| formula | system | theory | remark | result |
|---|---|---|---|---|
| a-HfO2 with an OH site density of 6.7 sites/nm² | diethylzinc adsorbed on a full inhibitor layer of butanethiol (bound by BuSH + OH* → C4H9S* + H2O; 3.3 per nm²), less one molecule per cell,, 1.19 nm² cell | transition-state theory on rev-vdW-DF2//r²SCAN+rVV10 | not checked against measurements; one patch of a glass that a learned potential made; with estimated vibrations | Arrhenius E_a for molecular desorption at 250 °C 0.44 eV; log10 of the molecular desorption rate constant in s⁻¹ at 150 °C 11.8; log10 of the molecular desorption rate constant in s⁻¹ at 250 °C 12.8 |
| clean platinum (111) surface | reaction C2H3O2* + H2 → AcOH + H* at a full inhibitor layer of acetic acid (bound by AcOH → C2H3O2* + ½ H2; 7.2 per nm²), 1.67 nm² cell | optB88-vdW//r²SCAN+rVV10 | r2SCAN+rVV10 missed its lab check on layers' densities and losses | ΔE_TS (vs. separated reactants) 0.33 eV; largest step barrier relative to a minimum on the path 0.25 eV; reaction energy with the products still adsorbed, referenced to the separated reactants -0.53 eV; ΔE_r for non-interacting reactants going to non-interacting products 0.09 eV; product desorption energy 0.63 eV |
| methylated amorphous SiO2 (a model of SiOCH), with 2.8 Si-CH3 and 1.4 OH per nm², carrying the product of O-H* + Ru(acac)2(CO)2 → O-Ru(acac)(CO)2* + Hacac | reaction Ru(acac)(CO)2* + H2 → RuH(CO)2* + Hacac, 1.45 nm² cell | r²SCAN+rVV10 | one patch of a glass that a learned potential made; the slab may have a lower form | length of the new Ru-H bond in the product 1.55 Å |
| clean cobalt (0001) surface | reaction CoCp2 → C10H9Co* + H* (by C-H scission; CoCp2 = bis(cyclopentadienyl)cobalt) at a full inhibitor layer of acetic acid (bound by AcOH → C2H3O2* + ½ H2; 6.8 per nm²), less one molecule per cell,, 1.47 nm² cell | rev-vdW-DF2//r²SCAN+rVV10 | not checked against measurements; its electronic state is in doubt; the inhibitors move aside, over an unknown barrier | surface reaction barrier starting from the adsorbed state 1.11 eV |
| wurtzite CoO(0001) with 5.7 bridging OH per nm² (a model of cobalt's native oxide) | reaction Hf(NO3)4 → Hf(NO3)3* + NO3*, 1.40 nm² cell, gas at 10 Pa | transition-state theory on r²SCAN+rVV10 | this method missed its lab check on sticking probabilities; a lower path may exist; includes a rearrangement of the surface; the adsorbed molecule has a nearly broken bond; the product can fall back, so it assumes a further step that takes 1 s | log10 of the site-normalized net reaction rate in s⁻¹ at 150 °C, with competing channels neglected 2.3; log10 of the site-normalized net reaction rate in s⁻¹ at 250 °C, with competing channels neglected 3.4; log10 of the site-normalized net reaction rate in s⁻¹ at 350 °C, with competing channels neglected 3.0; log10 of the site-normalized net reaction rate in s⁻¹ at 450 °C, with competing channels neglected 2.6 |
| clean tungsten (110) surface | tetrakis(ethylmethylamido)hafnium adsorbed on a full inhibitor layer of aniline (bound by aniline → C6H6N* + ½ H2; 2.7 per nm²), 1.48 nm² cell | optB88-vdW//r²SCAN+rVV10 | not checked against measurements | molecular adsorption energy (negative if bound) -1.23 eV |
| TiN (100), bare | reaction [C4H9S]* + ZrCp(NMe2)3 → NMe2* + [C4H9S]Zr(C5H5)(NMe2)2 (ZrCp(NMe2)3 = (cyclopentadienyl)tris(dimethylamido)zirconium) at a full inhibitor layer of butanethiol (bound by BuSH → C4H9S* + ½ H2; 5.6 per nm²), 1.78 nm² cell, gas at 10 Pa | transition-state theory on r²SCAN+rVV10 | not checked against measurements; a structure isn't fully relaxed; from a constrained structure, not a true saddle; the reference layer relaxed to a lower form; with estimated vibrations | lg(A/s⁻¹) for the forward reaction of the adsorbed reactant, T = 250 °C 8.1; base-10 logarithm of the unimolecular rate constant from the adsorbed state in s⁻¹ at 250 °C -61.5 |
| bare Mo(110) | reaction C6H13S* → C6H13* + S* at a full inhibitor layer of hexanethiol (bound by HexSH → C6H13S* + ½ H2; 5.9 per nm²), 1.54 nm² cell | RPBE//r²SCAN+rVV10 | r2SCAN+rVV10 missed its lab check on layers' densities and losses; the products may lie far above their lowest places | reaction energy ΔE, products in the adsorbed state 0.48 eV |
| bare Cu(111) | reaction Ru(chd)(CO)3 → Ru(CO)3* + chd* (Ru(chd)(CO)3 = tricarbonyl(1,3-cyclohexadiene)ruthenium) at a full inhibitor layer of acetylacetone (enol) (bound by Hacac → C5H7O2* + ½ H2; 2.7 per nm²), 1.48 nm² cell, gas at 10 Pa | transition-state theory on rev-vdW-DF2//r²SCAN+rVV10 | not checked against measurements; a by-product's leaving isn't counted; from a constrained structure, not a true saddle; the inhibitors move aside, over an unknown barrier; the product can fall back, so it assumes a further step that takes 1 s; with estimated vibrations | log10 of the site-normalized net reaction rate in s⁻¹ at 150 °C, with competing channels neglected -9.0; log10 of the site-normalized net reaction rate in s⁻¹ at 250 °C, with competing channels neglected -9.7; log10 of the site-normalized net reaction rate in s⁻¹ at 350 °C, with competing channels neglected -10.2 |
| clean ruthenium (0001) surface | reaction Hf(NMe2)4 → Hf(NMe2)3* + NMe2* (Hf(NMe2)4 = tetrakis(dimethylamido)hafnium) at a full inhibitor layer of benzenethiol (bound by PhSH → C6H5S* + ½ H2; 1.9 per nm²), 1.57 nm² cell, gas at 10 Pa | transition-state theory on r²SCAN+rVV10 | not checked against measurements; an unconfirmed saddle; the inhibitors move aside, over an unknown barrier; with estimated vibrations | lg(A/s⁻¹) for the forward reaction of the adsorbed reactant, T = 250 °C 8.6; base-10 logarithm of the unimolecular rate constant from the adsorbed state in s⁻¹ at 250 °C -7.6 |
| NH2/NH-terminated amorphous Si3N4 (4.3 NH2/nm², 4.3 NH/nm²) | reaction NH2* + ethanedithiol → C2H5S2* + NH3 (ethanedithiol = 1,2-ethanedithiol), 1.16 nm² cell, gas at 10 Pa | transition-state theory on ωB97M-V//r²SCAN+rVV10 | r2SCAN+rVV10 missed its lab check on sticking probabilities; its edge-sharing tetrahedra may be unusually reactive; one patch of a glass that a learned potential made; the saddle covers only part of the step; the slab has a lower form | log10 of the reverse rate constant in s⁻¹ at 250 °C 1.8 |
| NH2/H-terminated Si(100)-(2×1) (one of each per dimer, all NH2 on the same side of the dimer row) | reaction N-H* + Hf(MeCp)2Me(OMe) → N-Hf(MeCp)2Me* + MeOH (Hf(MeCp)2Me(OMe) = methoxo(methyl)bis(methylcyclopentadienyl)hafnium), 1.18 nm² cell | rev-vdW-DF2//r²SCAN+rVV10 | not checked against measurements | reaction energy with the products still adsorbed, referenced to the separated reactants -0.01 eV; ΔE_r for non-interacting reactants going to non-interacting products 0.41 eV; E(separated products) − E(separated reactants), with the surface annealed 0.18 eV; product desorption energy 0.42 eV |
| OH/H2O-terminated GaN(0001), with OH on 3/4 and H2O on 1/4 of the topmost Ga atoms | reaction Mo(CO)6 → Mo(CO)5* + CO, 1.05 nm² cell, gas at 10 Pa | transition-state theory on rev-vdW-DF2//r²SCAN+rVV10 | this method missed its lab check on sticking probabilities; the polar slab has an unscreened field; the slab has a lower form | k_B T² d ln k/dT for the reaction from the adsorbed state at 250 °C 1.43 eV; base-10 logarithm of the unimolecular rate constant from the adsorbed state in s⁻¹ at 250 °C -1.0; log10 of the reverse rate constant in s⁻¹ at 250 °C 6.1; base-10 logarithm of the reactive sticking coefficient, 250 °C -15.5 |
| NiAl (110), bare | reaction Hf(MeCp)2Me(OMe) → C14H19HfO* + H* (by C-H scission; Hf(MeCp)2Me(OMe) = methoxo(methyl)bis(methylcyclopentadienyl)hafnium), 0.92 nm² cell | r²SCAN+rVV10 | - | Bader charge on the reacting Ni atom in the transition state -1.20 e; Bader charge on the reacting Al atom in the transition state 1.84 e; Bader charge on the reacting C atom in the transition state 0.28 e; Bader charge on the reacting H atom in the transition state -0.18 e |
| bare NiSi(010), in the setting Pnma, whose b is the shortest axis | bis(ethylcyclopentadienyl)ruthenium adsorbed on a full inhibitor layer of butanethiol (bound by BuSH → C4H9S* + H*; 4.4 per nm²), 1.13 nm² cell | optB88-vdW//r²SCAN+rVV10 | not checked against measurements; the slab has a lower form | molecular adsorption energy (negative if bound) -1.06 eV |
| amorphous RuO2 film on Ru(0001) bearing 3.8 OH/nm² (model of the native oxide on Ru) | reaction Ru(acac)3 → C15H20O6Ru* + H* (by C-H scission; Ru(acac)3 = tris(acetylacetonato)ruthenium), 1.57 nm² cell, gas at 10 Pa | transition-state theory on optB88-vdW//r²SCAN+rVV10 | r2SCAN+rVV10 missed its lab check on sticking probabilities; its electronic state is in doubt; one patch of a glass that a learned potential made; with estimated vibrations | base-10 logarithm of the unimolecular rate constant from the adsorbed state in s⁻¹ at 250 °C 1.7 |
| clean iridium (111) surface | reaction MoO2Cl2 → MoO2Cl* + Cl* at a full inhibitor layer of aniline (bound by aniline → aniline*; 1.3 per nm²), less one molecule per cell,, 1.59 nm² cell | optB88-vdW//r²SCAN+rVV10 | not checked against measurements; an unconfirmed saddle | ΔE_TS (vs. separated reactants) -1.62 eV; surface reaction barrier starting from the adsorbed state 0.47 eV; change in transition-state energy on inhibition, inhibited minus uninhibited, most favourable site on each surface 0.19 eV |
| a-Al2O3 with an OH site density of 7.2 sites/nm² | GaCl3 adsorbed on a full inhibitor layer of aniline (bound by aniline + OH* → C6H6N* + H2O; 4.5 per nm²), less one molecule per cell,, 1.11 nm² cell | transition-state theory on rev-vdW-DF2//r²SCAN+rVV10 | not checked against measurements; it binds more strongly between the inhibitors; one patch of a glass that a learned potential made; rates may be too high at low temperature; the slab has a lower form; with estimated vibrations | Arrhenius E_a for molecular desorption at 250 °C 1.03 eV; log10 of the molecular desorption rate constant in s⁻¹ at 150 °C 6.2; log10 of the molecular desorption rate constant in s⁻¹ at 250 °C 8.6; log10 of the molecular desorption rate constant in s⁻¹ at 350 °C 10.1 |
| hydroxylated monoclinic ZrO2 (-111) surface with a bridging OH density of 4.5 nm⁻² | reaction Ru(acac)3 → RuC15H21O6* (in which its C bonds to the surface's O; Ru(acac)3 = tris(acetylacetonato)ruthenium), 1.33 nm² cell, gas at 10 Pa | transition-state theory on rev-vdW-DF2//r²SCAN+rVV10 | this method missed its lab check on sticking probabilities; a lower, reacted state exists; crowded by its periodic images; the product can fall back, so it assumes a further step that takes 1 s | log10 of the site-normalized net reaction rate in s⁻¹ at 150 °C, with competing channels neglected -6.1; log10 of the site-normalized net reaction rate in s⁻¹ at 250 °C, with competing channels neglected -8.5; log10 of the site-normalized net reaction rate in s⁻¹ at 350 °C, with competing channels neglected -10.0; log10 of the site-normalized net reaction rate in s⁻¹ at 450 °C, with competing channels neglected -11.2 |
| amorphous MoO3 with 4.1 OH per nm² (a model of molybdenum's native oxide) | reaction O-[C6H11]* + Ru(EtCp)2 → O-Ru(EtCp)* + [C6H11]EtCp (Ru(EtCp)2 = bis(ethylcyclopentadienyl)ruthenium) at a full inhibitor layer of 3-hexyne (bound by hexyne + H* → C6H11*; 2.7 per nm²), less one molecule per cell,, 1.46 nm² cell | r²SCAN+rVV10 | not checked against measurements; one patch of a glass that a learned potential made | ΔE_TS (vs. separated reactants) 2.71 eV; surface reaction barrier starting from the adsorbed state 3.51 eV; reaction energy with the products still adsorbed, referenced to the separated reactants 1.25 eV; ΔE_r for non-interacting reactants going to non-interacting products 0.77 eV |